formula & space group & functional & elastic stiffness c44 [GPa] \\
\hline
PdCo2Si6 & P-3m1 & SevenNet-0 (machine-learned potential) & 22.16 \\